1. Si diffusion in bulk fcc Cu: DFT (r2SCAN) (remark: this method missed its lab check) energy difference between substitutional Si and the most stable state of Si there 0.00 eV, E(Si_Cu + V_Cu pair) − E(most stable Si state there) 1.04 eV
2. GB diffusion of Si in fcc Al, Σ9 (221)[1-10] symmetric tilt boundary: RPBE (remark: the same calculation in r2SCAN missed its lab check) energy difference between substitutional Si and the most stable state of Si there 0.00 eV, E(Si_Al + V_Al pair) − E(most stable Si state there) 0.37 eV, interstitial or interstitialcy Si defect energy, with the most stable Si state there as zero 0.19 eV